According to HISS, a Si dangling bond (backed by two N and one O) near the interface of Si4O5N2 on Si(001) (1.9 Å into the amorphous Si4O5N2 from interface 1, total charge 0, reaction: Si-H + H2S → Si-SH + H2) (remark: one path at one site in one model; an end point may not be fully relaxed; not checked against measurements) has a reactant-state energy measured from the neutral passivated site and a gas-phase H2S molecule at infinite separation of 0.10 eV and an E(TS) w.r.t. isolated passivated site (q = 0) + gas-phase H2S of 2.62 eV.